Simulation summary

At the MS2 level, SnSc$_{4}$Se$_{3}$ (space group Cmmm) shows a density of states N(E) averaged over approximately E$_{F}$ ± 0.2 eV of 0.437 states/eV per atom.

According to DFT (LDA), Ni$_{6}$PtGe (space group P$\bar{6}$m2) (spins alternating (0001) planes) has a density of states N(E) averaged over approximately E$_{F}$ ± 0.2 eV of 1.627 states/eV per atom, an electron spin polarization in an energy window around E$_{F}$ of -25.52 %, a maximum local spin moment of 0.215 Bohr magnetons and a total energy relative to the FM-initialised calculation of 0.00 meV per Ni atom.

According to DFT-PBEsol, zeta-Mn$_{2}$N has an average volume per atom of 9.2 Å3/atom.

According to DFT (LDA), Zr2AuAl (space group I4/mmm) has a density of states N(E) averaged over approximately E$_{F}$ ± 0.2 eV of 0.923 states/eV per atom and a mean Fermi velocity ⟨v$_{F}$⟩ of 3.997 10⁵ m/s.

At the DFT-HSE06 level, AlGaTa2O8 (space group Cm) shows a computed smallest direct gap of 6.032 eV.

According to MACE-MPA-0 (machine-learned potential), CaIrO3-type ZnGeO$_{3}$ has a ΔH$_{f}$ of -1.54 eV atom⁻¹.

According to DFT-HSE06, Cr$_{3}$Ta$_{3}$C$_{2}$N$_{4}$ (space group P3m1) has a computed band gap of 0.00 eV.

At the DFT-HSE06 level, MoZr$_{8}$ (space group I4/mmm) shows a ΔH$_{f}$ of 0.14 eV atom⁻¹.

At the optPBE-vdW level, Al$_{4}$CuNb$_{5}$ (space group P4/mmm) shows a density of states N(E) averaged over approximately E$_{F}$ ± 0.2 eV of 0.618 states/eV per atom.

At the WC level, Ta$_{6}$ZrC$_{7}$ (space group C2/m) (+2% biaxial strain in the (001) plane) shows a density of states N(E) averaged over approximately E$_{F}$ ± 0.4 eV of 0.309 states/eV per atom.

At the DFT-PBEsol level, Lu$_{2}$YLa$_{3}$O$_{9}$ (space group P3m1) (-3% biaxial strain in the (10-10) plane) (remark: doubtful) shows a hole effective mass m$_{h}$* harmonically averaged over directions of 4.092 m0.

According to HISS, RhIr$_{2}$Fe (space group I$\bar{4}$m2) has a magnetization M of 0.99 Bohr magnetons per atom.

According to SevenNet-l3i5 (machine-learned potential), TaNiGa (space group F-43m) has a polycrystalline P-wave velocity of 4.263 km s⁻¹, a transverse elastic wave velocity in the polycrystal of 1.358 km s⁻¹ and a Θ$_{D}$ (elastic) of 184.0 K.

According to DFT-HSE06, Pb$_{3}$Sn$_{3}$STe$_{5}$ (space group Cm) has an average volume per atom of 32.7 Å3/atom.

According to DFT-HSE06, C$_{4}$H$_{14}$Br$_{2}$CoN$_{2}$O$_{6}$ (space group P2$_{1}$/c) has a ΔH$_{f}$ of -0.77 eV atom⁻¹.

At the DFT-HSE06 level, MoZrSi$_{2}$C$_{4}$ (space group P3m1) shows an average volume per atom of 12.4 Å3/atom.

At the AM05 level, V$_{2}$C (space group P$\bar{3}$m1) shows a lowest optical-branch frequency at the BZ center (negative for an imaginary mode) of 231.4 cm^-1.

At the DFT-r2SCAN level, BaSrP2O6 (space group Cm) shows an absorption edge at α = 10 μm⁻¹ of 1.224 eV, a reflectance (589 nm) of 7.580 %, an index of refraction n for 589 nm light of 1.018, a k at 589 nm of 0.578, an index of refraction n for 193 nm light of 1.804 and a k at 193 nm of 0.399.

According to AM05, Ir$_{2}$Si (space group P$\bar{6}$2m) (remark: doubtful: it includes the strain energy of another functional's geometry) has a ΔH$_{f}$ of -0.36 eV atom⁻¹.

Experiment gives MnSe (cubic, Fm-3m) a density of 5.45 g/cm³ (298 K). According to DFT-PBEsol, MnSe (space group P6$_{3}$/mmc) (spins parallel) has a unit cell dimension a of 3.756 Å, a lattice parameter c of 5.661 Å, a ρ$_{calc}$ of 6.431 g/cm3 and a mean NN distance of 2.589 Å.

At the DFT (LDA) level, CrScNa$_{2}$Se$_{4}$ (space group P2/m) (spins parallel) shows a maximum local spin moment of 2.800 Bohr magnetons.

At the DFT-PBEsol level, CuRu$_{3}$Y$_{2}$ (space group R$\bar{3}$m) shows an average volume per atom of 16.9 Å3/atom.

According to rSCAN, NbSiC$_{2}$ (space group R3m) has a density of states N(E) averaged over approximately E$_{F}$ ± 0.2 eV of 0.438 states/eV per atom and a mean Fermi velocity ⟨v$_{F}$⟩ of 3.401 10⁵ m/s.

According to DFT-PBEsol, Ni$_{7}$Ti (space group P$\bar{6}$m2) has an elastic tensor component C$_{13}$ of 143.0 GPa, an elastic tensor component C$_{33}$ of 388.2 GPa, an elastic tensor component C$_{44}$ of 68.10 GPa, a maximum local spin moment of 0.329 Bohr magnetons, a Hill-averaged Poisson ratio of 0.334 and a polycrystalline P-wave velocity of 6.139 km s⁻¹.

According to PET-OMat-S (machine-learned potential), Ni$_{3}$Pt$_{5}$Co$_{2}$ (space group C2/m) (+1.6% biaxial strain in the (001) plane) has a ΔE vs. the undeformed cell of 6.435 meV/atom and an average of the two in-plane principal stresses (tension taken as positive) of 4.744 GPa.

According to LAK, LaFe2Si (space group P63/mmc) has a density of states N(E) averaged over approximately E$_{F}$ ± 0.2 eV of 0.653 states/eV per atom, an electron spin polarization in an energy window around E$_{F}$ of -48.85 % and a maximum local spin moment of 2.596 Bohr magnetons.

According to rev-vdW-DF2, AlAsSiS (space group P3m1) (+0.5% biaxial strain in the (0001) plane) has an average volume per atom of 22.8 Å3/atom.

According to DFT-HSE06, CaSO (space group Imm2) has a computed smallest direct gap of 3.234 eV.

According to r2SCAN+rVV10, Cr$_{2}$V$_{5}$Hf (space group I4/mmm) has a ΔH$_{f}$ of 0.23 eV atom⁻¹.

As measured, SnS (orthorhombic, Pnma) has a hole mass of 0.95 m_e (density-of-states). According to mBJ, β-SnS (space group Cmcm) has a hole effective mass m$_{h}$* harmonically averaged over directions of 0.165 m0.

At the DFT-r2SCAN level, ordered Ir$_{2}$Te$_{1.25}$S$_{1.75}$ (space group P1) (+2.4% biaxial strain in the (001) plane) shows an average volume per atom of 19.5 Å3/atom.

At the DFT-PBEsol level, K$_{2}$GeCl$_{6}$ (space group I4/m) shows a G$_{Hill}$ of 5.58 GPa, an aggregate Young's modulus Y (VRH) of 14.85 GPa, an elastic tensor component C$_{11}$ of 26.50 GPa, an elastic tensor component C$_{12}$ of 6.36 GPa and an elastic tensor component C$_{13}$ of 11.98 GPa.